With HSE06 hybrid DFT, we obtain for the (11-20) surface of MgHgZn2S4 (space group R3m) (3.9 Å film) a VBM depth below vacuum of 6.83 eV.

With rMS-RPBEl, we obtain for the (11-20) surface of Hg3S2Se (space group P3m1) (4.2 Å film) a VBM depth below vacuum of 5.36 eV.

Calculations on the (001) face of orthorhombic perovskite LaYO₃ (11.7-Å-thick slab) with HSE06 hybrid DFT yield a VBM depth below vacuum of 5.65 eV.

Calculations on a (112̄0)-oriented slab of MgCu₂Se₂ (approximately 8 Å thick, indexed in the unit cell of the ordered structure) with mBEEF yield a VBM depth below vacuum of 5.12 eV.

Calculations on the (010) face of orthorhombic ZnSiO₃ (space group Pnc2) (3.6-Å-thick slab) with HISS yield a VBM depth below vacuum of 7.85 eV.

Calculations on the (001) face of orthorhombic Ba₃SnCl₂ (space group Immm) (13.7-Å-thick slab) with HSE03 (remark: doubtful: this k-mesh is coarse for a metal) yield a VBM depth below vacuum of 1.72 eV.

Calculations on a (100) film of TlCu3Se2 (about 14 Å thick, with S for the outermost Se) with r2SCAN meta-GGA yield a VBM depth below vacuum of 3.98 eV.

With rMS-RPBEl, we obtain for the (112̄0) face of rhombohedral CuAlSe₂ (space group R3m) (11.9-Å-thick slab) a VBM depth below vacuum of 4.69 eV.

With r²SCAN+rVV10, we obtain for the (112̄0) face of rhombohedral HCoO₂ (space group R3̄m) (11.4-Å-thick slab) a VBM depth below vacuum of 5.31 eV.

With HSE06 hybrid DFT, we obtain for the (101̄0) face of trigonal Rb₂LiCrI₆ (space group P3̄m1) (20.5-Å-thick slab) a VBM depth below vacuum of 5.86 eV.

With HISS, we obtain for the (11-20) surface of FrYO2 (space group P63/mmc) (7.1 Å film) a VBM depth below vacuum of 4.22 eV.

Calculations on the (100) face of orthorhombic Sc₂Se₂Te (space group Immm) (3.9-Å-thick slab) with TM yield a VBM depth below vacuum of 5.50 eV.